At the ωB97M-V//ωB97X-D3(BJ) level, the gas-phase dissociation Hf(MeCp)Me⁺ → HfMe + MeCp⁺ (remark: not checked against measurements; a ground state's spin is unsure) shows a dissociation energy at 0 K of 6.34 eV.

According to ωB97M-V//ωB97X-D3(BJ), the gas-phase dissociation AlCl3(C2H4)⁺ (in loosely held pieces) → AlCl3⁺ + C2H4 (remark: not checked against measurements; DFT may falsely share the charge between the ion's pieces) has a dissociation energy at 0 K of 1.86 eV.

At the ωB97M-V//ωB97X-D3(BJ) level, the gas-phase dissociation Ti(OEt)⁻ → Ti⁻ + OEt (remark: not checked against measurements; a structure keeps a stray imaginary mode) shows a dissociation energy at 0 K of 4.49 eV.

According to ωB97M-V//ωB97X-D3(BJ), gas-phase fragmentation of the BH2(SiH3)⁻ anion to BH(SiH3)⁻ and atomic hydrogen (remark: not checked against measurements) has a dissociation energy at 0 K of 4.10 eV.